Q: What does PBEsol give for tetragonal Mg4CsPAs2 (P4/mmm, #123)?
A: The elastic Debye temperature θD is 278.8 K.

Task: estimate the MACE-MPA-0 (machine-learned potential) result for Ta6NbMo5 (Immm).
Answer: B0 250 GPa

Q: What does PBEsol give for tetragonal CoIr3 (I4/mmm, #139) (under uniaxial strain of -1% in the [001] direction)?
A: The atomic volume is 13 Å³/atom.

Q: What does PBEsol give for cubic SnPtSr (P2_13, #198)?
A: The density of states within about 0.4 eV of the Fermi energy is 0.408 states/eV per atom.

Task: estimate the BEEF-vdW result for cubic HgSrBaSi (F-43m, #216).
Answer: lowest Γ-point phonon frequency excluding acoustic modes (imaginary reported as negative) 64.78 cm⁻¹

Task: estimate the r2SCAN result for tetragonal Ga2NbV2 (P4/mbm, #127) (under uniaxial strain of -0.8% in the [110] direction).
Answer: a-axis length 6.762 Å, unit-cell edge length c 3.245 Å, density 7.482 g/cm^3, ⟨dNN⟩ 2.499 Å, minimum first-shell distance around Nb 2.660 Å and longest Nb–X distance (X = first-shell neighbor) 3.245 Å

Q: What does r2SCAN-L give for monoclinic SnCdCu2S3Se (Cm, #8) (Cm atomic arrangement with 50% mixed pairs)?
A: The density of states within about 0.4 eV of the Fermi energy is 0.278 states/eV per atom.

Task: estimate the SevenNet-0 (machine-learned potential) result for orthorhombic Sn4PdRhBa2 (Amm2, #38) (+3% biaxial strain parallel to (100), zero out-of-plane strain) (remark: doubtful: it relaxed to a cell whose proportions differ from the given one's by over 8%).
Answer: strain energy 11.41 meV per atom and mean in-plane stress (negative in compression) 2.012 GPa

Task: estimate the PET-OMat-S (machine-learned potential) result for rhombohedral Al5Ga3PAs7 (R3m, #160) (3 GPa).
Answer: atomic volume 22 Å³/atom

Task: estimate the r2SCAN result for tetragonal SnHfO4 (P4/nmm, #129).
Answer: density 9.276 g/cm^3, ⟨dNN⟩ 2.188 Å, a-axis length 3.576 Å, unit-cell edge length c 10.11 Å and average distance from the Sn site to its 8 nearest neighbors 2.194 Å

Task: estimate the r2SCAN+D3(BJ) result for montroydite (HgO) (Pnma) (-1.6% biaxial strain in the (010) plane) (remark: doubtful).
Answer: reciprocal of the direction-averaged inverse hole effective mass 1.163 m0

Q: What does MACE-MPA-0 (machine-learned potential) give for tetragonal Co4Fe3 (I4/mmm, #139)?
A: The lowest Γ-point phonon frequency excluding acoustic modes (imaginary reported as negative) is 123.5 cm⁻¹.